formula; space group; system; functional; result
PdAsS; P213; P substituting for S, 1 in 8; r²SCAN; "lattice constant a 5.978 Å; mean distance from the doped site to its 4 nearest neighbours 2.409 Å; change in volume per atom -0.673 %"
HfNi2Si2; I4/mmm; Bi substituting for Hf, 1 in 5; r²SCAN; "lattice constant a 3.798 Å; lattice constant c 9.549 Å; mean distance from the doped site to its 16 nearest neighbours 3.012 Å; change in volume per atom 3.226 %"